With DFT (r2SCAN), we obtain for CrPt₂Cu (space group No. 123) a mean Bader effective charge QB of Cr of 1.09 e, a mean Bader effective charge QB of Pt of -0.69 e and a mean Bader effective charge QB of Cu of 0.29 e.

Calculations on ScAlSe₃ (space group No. 40) with r²SCAN+rVV10 (remark: elastically unstable) yield a volumetric mass density of 3.89 g/cm³.

With DFT (r2SCAN), we obtain for Sc₆Ni₂Cu (space group No. 71) a scandium 3d occupation number per atom of 1.9, an EF-referenced center of mass of the occupied Sc 3d partial DOS of -1.38 eV, a nickel 3d occupation number per atom of 8.9, an EF-referenced center of mass of the occupied Ni 3d partial DOS of -2.32 eV, a copper 3d occupation number per atom of 9.7 and an EF-referenced center of mass of the occupied Cu 3d partial DOS of -3.14 eV.

Calculations on RaFe₂CmO₅ (space group No. 123) with r²SCAN+U yield a formation energy of -2.46 eV/atom.

Calculations on Cs2LiVF6 (space group C2/m) with r²SCAN+U shifted to the HSE06 gap yield a n(589 nm) at 12° from the a axis of 1.50, a n (E ∥ b, λ = 589 nm) of 1.51 and a 589 nm refractive index for polarization 12° off the c-axis of 1.52.

With r²SCAN shifted to the HSE06 gap, we obtain for SrN₂ (space group No. 136) an ordinary refractive index at 589 nm of 4.19 and a real part of the refractive index for E ∥ c at 589 nm of 3.16.

With r²SCAN shifted to the HSE06 gap, we obtain for Cu₂InGaSe₄ (space group No. 82) an ordinary refractive index at 589 nm of 3.20 and a real part of the refractive index for E ∥ c at 589 nm of 3.15.

With DFT (r2SCAN), we obtain for Zr₅Pb₃ (space group No. 193) a Zr–Zr nearest-neighbor distance of 2.93 Å and a minimum zirconium–lead bond distance d_min of 2.95 Å.

With r²SCAN+U, we obtain for Cs₂VF₄ (space group No. 139) a mean Bader atomic volume of cesium of 33.1 Å^3, a mean Bader atomic volume of vanadium of 10.3 Å^3 and a mean Bader atomic volume of fluorine of 14.5 Å^3.

With DFT (r2SCAN), we obtain for Ca₂YAgAu₂In₃ (space group No. 38) a plasma frequency ωp of 3.88 eV, an rms Fermi velocity ⟨v_F²⟩^(1/2) of 4.63 ×10⁵ m/s, a ρλ of 18.0 ×10⁻¹⁶ Ω m², a smallest intraband plasma frequency of 3.08 eV, a max. plasma freq. of 5.03 eV and a resistivity–mean free path product along the best axis of 11.3 ×10⁻¹⁶ Ω m².

Calculations on Ti6NbMo2 (space group P-3m1) with DFT (r2SCAN) yield a reflectance at a wavelength of 450 nm of 52 %, a reflectance at a wavelength of 550 nm of 56 %, a reflectance at a wavelength of 633 nm of 60 % and a reflectance at a wavelength of 650 nm of 61 %.

With r²SCAN shifted to the HSE06 gap, we obtain for RbPuWO₆ (space group No. 74) an a-axis refractive index at 589 nm of 2.22, a n (E ∥ b, λ = 589 nm) of 2.44 and a real part of the refractive index for E ∥ c at 589 nm of 2.29.

Calculations on C6H14CuN8O10 (space group P-1) with r²SCAN+rVV10 yield a minimum nitrogen–hydrogen bond distance d_min of 1.01 Å, a minimum carbon–hydrogen bond distance d_min of 1.09 Å, a minimum oxygen–nitrogen bond distance d_min of 1.24 Å, a minimum carbon–oxygen bond distance d_min of 1.25 Å, a minimum carbon–nitrogen bond distance d_min of 1.33 Å and a minimum copper–oxygen bond distance d_min of 1.95 Å.

Calculations on Cd(IO3)F (space group P212121) with DFT (r2SCAN) yield a formation energy of -1.09 eV/atom.

Calculations on Rb2K2ZnAs2 (space group R-3m) with r²SCAN+SOC yield a r2SCAN gap with SOC of 1.12 eV.

Calculations on Zr2Co4P3 (space group P-62m) with DFT (r2SCAN) yield a DOS(EF) of 0.37 per eV per atom.

With r²SCAN+U+rVV10 shifted to the HSE06 gap, we obtain for Cs2NiO2 (space group I4/mmm) an ordinary refractive index at 589 nm of 1.74 and a real part of the refractive index for E ∥ c at 589 nm of 2.01.

With hybrid DFT (HSE06), we obtain for YAgSnS₃ (space group No. 62) a computed band-gap energy of 1.89 eV.

Calculations on Ga₃UI₇ (space group No. 8) with r²SCAN+U yield a minimum gallium–iodine bond distance d_min of 2.99 Å and a minimum uranium–iodine bond distance d_min of 3.03 Å.

Calculations on Sr₂Pd₄ZnAs₃ (space group No. 115) with DFT (r2SCAN) yield a cell volume per atom of 19.7 A^3/atom.

With DFT (r2SCAN), we obtain for Y₂MgAu₄In (space group No. 123) a mean Bader effective charge QB of Y of 1.78 e, a mean Bader effective charge QB of Mg of 1.57 e, a mean Bader effective charge QB of Au of -1.37 e and a mean Bader effective charge QB of In of 0.36 e.

With r²SCAN+rVV10, we obtain for CuClF (space group No. 59) a minimum copper–fluorine bond distance d_min of 2.03 Å and a minimum copper–chlorine bond distance d_min of 2.21 Å.

Calculations on Y2GeS (space group R-3m) with DFT (r2SCAN) yield a cell volume per atom of 23.6 A^3/atom.

Calculations on Na₃NpZr₂S₆ (space group No. 12) with DFT (r2SCAN) yield a principal EFG component Vzz at the Zr site of -1.60 ×10²¹ V/m², a (Vxx − Vyy)/Vzz at the Zr site of 0.01, an absolute value of the nuclear quadrupole coupling constant of zirconium of 6.81 MHz and a highest zero-field quadrupole resonance frequency of the Zr nuclei of 2.04 MHz.